DFT results

HISS gives an O dangling bond (backed by one Si) with added CH3 near the interface of SiO2 on Si(001) (4.0 angstroms inside the SiO₂ (amorphous) from interface 1) (remark: one site in one model; the site was built around H, so may be tight; a lower structure may be missing; not checked against measurements) a binding energy (positive if bound) relative to a free CH3 radical (Fermi level at the VBM of Si) of 3.40 eV, a binding energy (positive if bound) relative to a free CH3 radical (Fermi level at mid-gap of Si) of 2.70 eV and a binding energy (positive if bound) relative to a free CH3 radical (Fermi level at the CBM of Si) of 2.00 eV.